Simulation summary

compound  space group  system  method  result
BaCa₂Ir  Cmcm, orthorhombic  -  r2SCAN+rVV10  DOS at the Fermi level (SOC included) 0.62 per eV per atom
orthorhombic Sr2Si  Pnma  N on Si's site  DD-RSH-CAM  donor level (+/0) above Ev 0.58 eV; donor level (+/0) below Ec 0.18 eV
lunar caustic  R3c, rhombohedral  sodium at the silver position (Na_Ag), μi fixed by the host's decomposition phases  r2SCAN with HSE06 band edges  formation energy with the Fermi level at midgap -0.01 eV
(100)-oriented ZrAuIn surface  F4̄3m, cubic  top layer half a layer of Au, then ZrIn, from the bulk band edges  r²SCAN  electron affinity χ 4.05 eV